DFT results

Hf<sub>4</sub>ZrC<sub>5</sub> (001) (space group I4/m), t<sub>film</sub> = 9.2 Å | r²SCAN | calculated band-gap energy: 0.00 eV
BaAs<sub>2</sub>P (001) (space group C2/m), t<sub>film</sub> = 9.0 Å | HSEsol | calculated band-gap energy: 0.47 eV
TaNbPd (100) (space group P4/nmm), t<sub>film</sub> = 8.2 Å | SCAN+rVV10 | calculated band-gap energy: 0.00 eV
Ta7Mo (space group R-3m), (11-20) surface, 6.9 Å film | HSE06 | calculated band-gap energy: 0.00 eV
CdB<sub>2</sub> (space group P6/mmm) | HSE06 | calculated band-gap energy: 0.00 eV
MgPdF4 (space group Cmmm), (010) surface, 10.0 Å film | r²SCAN | calculated band-gap energy: 0.00 eV
Cs<sub>2</sub>Pt<sub>2</sub>NiSe<sub>4</sub> (110) (space group Fmmm), t<sub>film</sub> = 8.5 Å | HSE06 | calculated band-gap energy: 0.00 eV
Ti<sub>2</sub>Co (100) (space group I4/mcm), t<sub>film</sub> = 8.7 Å | HSE06 | calculated band-gap energy: 0.00 eV [experiment: bulk Ti2Co (Fd-3m): band gap 0 eV (a metal, no gap)]
ScHfP<sub>2</sub> (space group R-3m) | HSE06 | calculated band-gap energy: 0.00 eV
WCo (10-10) (space group P6<sub>3</sub>/mmc), t<sub>film</sub> = 4.1 Å | HSE06 | calculated band-gap energy: 0.00 eV
La<sub>3</sub>IrPd<sub>2</sub>Sn<sub>3</sub> (space group P-62m) | HSE06 | calculated band-gap energy: 0.00 eV
HfRuSi (100) (space group Pnma), t<sub>film</sub> = 15.9 Å | PBEsol | calculated band-gap energy: 0.00 eV
Rh<sub>2</sub>CoSe<sub>6</sub>, (100)-oriented slab, ~9 Å thick, indexed on the ordered crystal's axes, outermost Se replaced by Te | HSE06 | calculated band-gap energy: 0.00 eV
Sc2AsSe, (11-20) film, about 10 Å thick ({110} on the underlying cubic axes) | LDA | calculated band-gap energy: 0.00 eV
Ru<sub>4</sub>CuAl<sub>5</sub>, (110)-oriented slab, ~9 Å thick ({310} of the parent cubic lattice), outermost Ru replaced by Pt | HSE06 | calculated band-gap energy: 0.00 eV
AuZn5 (space group P21/m), (100) surface, 7.7 Å film | vdW-DF3-opt2 | calculated band-gap energy: 0.00 eV
MgHgS<sub>2</sub> (010) (space group Cm), t<sub>film</sub> = 3.8 Å | WC | calculated band-gap energy: 2.44 eV
Cs2RbGaF6 (space group Fm-3m), (110) surface, 6.5 Å film | PBEsol | calculated band-gap energy: 5.16 eV
LaRh<sub>2</sub>B<sub>2</sub>N (100) (space group I4/mmm), t<sub>film</sub> = 7.7 Å | HSE06 | calculated band-gap energy: 0.00 eV
2H-SrNiO<sub>3</sub> | r²SCAN+rVV10 | calculated band-gap energy: 1.65 eV
Mg<sub>2</sub>Rh<sub>6</sub>C (111) (space group Fm-3m), t<sub>film</sub> = 4.5 Å | HSE06 | calculated band-gap energy: 0.00 eV
SrRh2As2 (space group P21/c), (110) surface, 7.8 Å film | HSE06 | calculated band-gap energy: 0.00 eV
ZrSnS<sub>3</sub>Se (space group Pm) | LDA | calculated band-gap energy: 0.00 eV
Hf<sub>2</sub>ZrMo<sub>3</sub>N<sub>6</sub> (space group P-62m) | HSE06 | calculated band-gap energy: 0.00 eV